DFT results

Task: estimate the r2SCAN result for Mg3Hf2Zr2 in Cmmm.
Answer: plasma frequency ωp 3.46 eV, rms electron group velocity at EF 5.25 ×10⁵ m/s, ρλ 24.8 ×10⁻¹⁶ Ω m², smallest intraband plasma frequency 2.18 eV, ωp,max 4.10 eV and figure of merit ρλ along the optimal transport axis 17.7 ×10⁻¹⁶ Ω m²

Q: What does r2SCAN give for DyZnIn in P6_3/mmc?
A: The plasma frequency ωp is 3.79 eV, the rms electron group velocity at EF is 4.47 ×10⁵ m/s, the ρλ is 18.5 ×10⁻¹⁶ Ω m², the smallest intraband plasma frequency is 2.73 eV, the ωp,max is 4.22 eV and the figure of merit ρλ along the optimal transport axis is 16.1 ×10⁻¹⁶ Ω m².

Q: What does r2SCAN give for Y4GeSi3 in Pmm2?
A: The plasma frequency ωp is 3.76 eV, the rms electron group velocity at EF is 5.09 ×10⁵ m/s, the ρλ is 18.4 ×10⁻¹⁶ Ω m², the smallest intraband plasma frequency is 1.82 eV, the ωp,max is 5.57 eV and the figure of merit ρλ along the optimal transport axis is 8.21 ×10⁻¹⁶ Ω m².

Q: What does r2SCAN give for SrCaMg4Pt2 in Amm2?
A: The plasma frequency ωp is 4.28 eV, the rms electron group velocity at EF is 5.42 ×10⁵ m/s, the ρλ is 17.2 ×10⁻¹⁶ Ω m², the smallest intraband plasma frequency is 3.24 eV, the ωp,max is 5.44 eV and the figure of merit ρλ along the optimal transport axis is 12.6 ×10⁻¹⁶ Ω m².